Calculations on one impact of a neutral 75 eV Ar atom on silicon (100) (clean p(2×2) buckled-dimer starting surface, added fluorine coverage 13.5 nm⁻²) (incident along the normal, aimed at a point 0.1 Å from the middle of the widest gap between the top atoms, trajectory axis 1.44 Å from F sitting 0.5 Å below the top and 0.89 Å from Si sitting 3.5 Å below the top, slab temperature 0 K) with r²SCAN molecular dynamics (remark: one trajectory, not a mean) yield a closest-approach distance r_min of the projectile to any fluorine atom of 1.65 Å, a closest-approach distance r_min of the projectile to any silicon atom of 1.29 Å, a largest kinetic energy acquired by a recoiling Si atom of the target of 46.25 eV and a largest kinetic energy acquired by a recoiling F atom of the target of 3.62 eV.